Calculated properties

FeAgCs$_2$F$_6$ (Fm$\bar{3}$m, cubic), transition: Néel by r2SCAN+U fit to orders → Weiss temperature θ from a fit to spin-configuration energies -29 K, magnon band width W$_{mag}$ (fit to spin configurations) 2 meV, magnon velocity from energy mapping 1.4 km/s
VLiPO$_4$ (Cmcm, orthorhombic), transition: Néel by r2SCAN+U fit to orders → Weiss temperature θ from a fit to spin-configuration energies -381 K, magnon band width W$_{mag}$ (fit to spin configurations) 62 meV, magnon velocity from energy mapping 28.5 km/s